First-principles data

Within ωB97M-V//ωB97X-D3(BJ), gaseous NbO2⁻ (singlet, anion of: niobium dioxide) (remark: spin-contaminated) is found to have a triplet energy relative to the singlet (without ZPE) of 0.23 eV.
Within PBEsol, TiO2 (anatase, 8 f.u.) with Ti partially replaced by 2 Ga and 2 Sb (stress-free P2 cell, most stable atomic arrangement found, axes from the ideal anatase lattice (a ≤ b), evaluated for a single domain at 0 K with strain clamped) (remark: the same calculation in r2SCAN+rVV10 missed its lab check) is found to have a static relative permittivity εr (lowest principal value) of 14.1, an intermediate principal static relative permittivity of 19.8 and a static relative permittivity εr (maximum principal value) of 28.0.